Simulation summary

compound & space group & case & method & remark & result \\
\hline
CdO & Fm-3m & temperature: 300 & hybrid DFT (HSE06) & - & phonon thermal conductivity in the direction of highest conductivity at 300 K from HSE06 Boltzmann transport calculations 9.77 W m⁻¹ K⁻¹; mean phonon thermal conductivity κ$_{ph}$ at 300 K for isotopically pure material (Boltzmann transport, HSE06) 9.88 W m⁻¹ K⁻¹; 4ph share of the total scattering rate of heat-carrying phonons at 300 K (HSE06 phonon BTE) 23.3 %; phonon mean free path at which the normalized cumulative κ$_{L}$ reaches 0.5 (BTE with HSE06, T = 300 K) 53.3 nm; lattice thermal conductivity κ$_{a}$ at 300 K (Boltzmann transport, HSE06 hybrid functional) 9.77 W m⁻¹ K⁻¹; lattice thermal conductivity along the b axis at 300 K from the Boltzmann transport equation with HSE06 9.77 W m⁻¹ K⁻¹ \\
LiNb2O5 & P-1 & - & r2SCANh & the magnetic order is undecided & largest site-resolved magnetic moment 0.43 μB; magnetisation μ$_{0M}$ 0.13 T; energy by which FM order is favored over the best competing order 1 meV per magnetic atom \\
CuPt-ordered Ga$_{2}$AsP & - & - & HSE06+D3 & - & magnetic moment per atom 0.00 μB per atom \\
popovite (Cu$_{5}$O$_{10}$As$_{2}$) & - & temperature: 300 & r2SCAN+U & without scattering by spins & lattice thermal conductivity along the most conductive direction at 300 K (BTE, r2SCAN+U) 3.66 W m⁻¹ K⁻¹; r2SCAN+U BTE mean phonon thermal conductivity at 300 K neglecting phonon-isotope scattering 2.46 W m⁻¹ K⁻¹; r2SCAN+U phonon thermal conductivity in the a direction at 300 K from Boltzmann transport theory 1.73 W m⁻¹ K⁻¹; lattice contribution to the thermal conductivity along b at 300 K (Peierls–Boltzmann equation, r2SCAN with a Hubbard U correction) 2.68 W m⁻¹ K⁻¹; κ$_{L}$ along c at 300 K (r2SCAN+U, phonon BTE) 2.34 W m⁻¹ K⁻¹ \\